First-principles data

crystal & symmetry & case & theory & remark & result \\
\hline
amorphous InGaZnO4 of low density (5.53 g/cm³) & - & O atom (neighbours Zn at 1.95 Å (which has 3 O), Zn at 1.95 Å (4 O), In at 2.08 Å (5 O); 3.38 Å from the defect) at an O vacancy (charge 0; the missing O was bonded to 1 In, 1 Ga and 2 Zn; nearest metals In at 1.9 Å, Zn at 2.0 Å, Zn at 2.2 Å, Ga at 2.3 Å and Zn at 3.6 Å) & r2SCAN ΔSCF & not checked against measurements; a learned potential made the glass & ΔBE(O 1s) relative to the O mean in the defect-free film -0.88 eV \\
O-covered Mo(110) (0.50 ML, threefold sites, 2×1) & - & O atom (bonded to C, and to 2 Mo of the surface) of intact adsorbed acetone, 0.89 nm⁻² coverage & RPBE ΔSCF on r2SCAN+rVV10 geometries & not checked against measurements & core-level O 1s binding-energy shift (relative to O bonded to C in gaseous acetone, after adding the adsorbate-free surface's work function) -0.32 eV \\
Ga2O3 with an amorphous structure & - & O atom (neighbours Ga at 1.80 Å (which has 4 O), Ga at 1.87 Å (4 O), Ga at 1.93 Å (4 O); 2.11 Å from the defect) at an O vacancy holding one H (charge -1; as H on metal; the missing O was bonded to 3 Ga; nearest metals Ga at 1.6 Å, Ga at 1.9 Å, Ga at 2.4 Å, Ga at 3.2 Å and Ga at 3.5 Å) & r2SCAN ΔSCF & not checked against measurements; a learned potential made the glass; metals trap two of the electrons, and in HSE06 such forms are almost never as stable as charge +1; without the cell's charged background, about 0.2 eV higher per unit of positive charge & ΔBE(O 1s) relative to the O mean in the defect-free film 0.08 eV \\
α-quartz silicon(IV) oxide & P3221, trigonal & Ge_Si–V_Si complex, charge 0, atom: O with 2 O at 1.45 to 1.46 Å, part of the defect & PBEsol ΔSCF on r2SCAN geometries & such values missed their lab check; less sure, as charge may have moved towards the hole & binding-energy shift of the O 1s photoemission peak from its position in the defect-free material 2.89 eV \\
wurtzite zinc monoxide & P63mc, hexagonal & S_O–V_O complex, charge 0, atom: O with 4 Zn at 1.96 to 1.97 Å, 3.3 Å from the defect & HSE06 ΔSCF on r2SCAN geometries & such values missed their lab check & binding-energy shift of the O 1s photoemission peak from its position in the defect-free material -0.07 eV \\
amorphous In-Ga-Zn oxide (In:Ga:Zn = 1:4:1) & - & O atom (of a hydroxyl; neighbours Ga at 1.86 Å (which has 4 O), Zn at 1.99 Å (4 O); H at 0.984 Å; 0.98 Å from the defect) at interstitial H (charge -1; as a hydroxyl; nearest metals Ga at 2.4 Å, Zn at 2.5 Å, Zn at 2.5 Å, Ga at 2.8 Å and In at 3.0 Å) & r2SCAN ΔSCF & a learned potential made the glass; it may ionize in a larger cell; metals trap two of the electrons, and in HSE06 such forms are almost never as stable as charge +1; without the cell's charged background, about 0.2 eV higher per unit of positive charge & ΔBE(O 1s) relative to the O mean in the defect-free film 1.23 eV \\
single-layer WS2 with an amorphous HfO2 overlayer & - & O atom (bonded to 3 Hf at 2.00 to 2.11 Å; 3.8 Å from the defect's centre; 4.4 Å into the amorphous HfO2 from the interface) at an O dangling bond (backed by three Hf) (charge -1; 2.0 Å into the amorphous HfO2 from the interface) in a stack & r2SCAN ΔSCF on HSE06+D3(BJ) geometries & atoms' shifts narrowly missed their lab check; one small model of the interface & ΔEB(O 1s) relative to the same atom in the defect-free system -0.31 eV \\
amorphous Al2O3 between Mo(110) electrodes & - & O atom (bonded to 2 Al at 1.75 to 1.81 Å and 2 Mo at 2.26 to 2.46 Å; 1.9 Å into the amorphous Al2O3 from the electrode's outer plane) in a stack & r2SCAN ΔSCF & atoms' shifts narrowly missed their lab check; one small model of the interface; the stack has a lower, rebuilt form; the shift's zero is unsure by a few tenths of an eV & core-level shift (CLS) of O 1s from its mean binding energy in amorphous Al2O3 between 3 and 5.5 Å from the metal -0.20 eV \\
HfO2/In-terminated InP(001) & - & O atom (bonded to 1 Hf at 2.02 Å and 2 In at 2.08 to 2.19 Å; 0.3 Å into the amorphous HfO2 from the interface) in a stack & HSE06 ΔSCF & atoms' shifts narrowly missed their lab check; one small model of the interface & O 1s binding energy shift relative to the average inside the amorphous HfO2 0.04 eV \\
a-InGaZnO (In:Ga:Zn = 5:1:3) & - & O atom (neighbours Ga at 1.82 Å (which has 4 O), In at 2.08 Å (5 O), In at 2.18 Å (6 O)), defect-free quenched configuration #3 & HSE06 ΔSCF on r2SCAN geometries & not checked against measurements; a learned potential made the glass & ΔBE(O 1s) relative to the O mean in the defect-free film -0.01 eV \\
o-Hf0.5Zr0.5O2(100) on a-SiO2 & - & O atom (bonded to 1 Si at 1.67 Å, 1 Hf at 2.14 Å and 1 Zr at 2.19 Å; 2.1 Å from the defect's centre; 0.5 Å into the orthorhombic Hf0.5Zr0.5O2 from the interface) at an O vacancy (charge +2; 0.3 Å into the orthorhombic Hf0.5Zr0.5O2 from the interface) in a stack & PBEsol ΔSCF on HSE06 geometries & atoms' shifts narrowly missed their lab check; one small model of the interface; the alloy is an ordered stand-in; includes a wider rearrangement of the stack; atoms move off their sites; the defect has rebonded away from its first site & core-level O 1s binding-energy shift (relative to the mean line inside the orthorhombic Hf0.5Zr0.5O2 without the defect) 1.60 eV; initial-state part of the O 1s shift (relative to the mean line inside the orthorhombic Hf0.5Zr0.5O2 without the defect) 0.94 eV; O 1s ΔBE, final-state part (ref. mean line inside defect-free o-Hf0.5Zr0.5O2) 0.66 eV \\
ZrO2/SiO2 on Si(001) & - & mean line of the regular O atoms inside the amorphous ZrO2 in a stack & PBEsol ΔSCF on HSE06 geometries & one small model of the interface; includes this model's interface dipole & O 1s core-level shift relative to the mean binding energy inside the amorphous SiO2 on the channel's top face -1.51 eV \\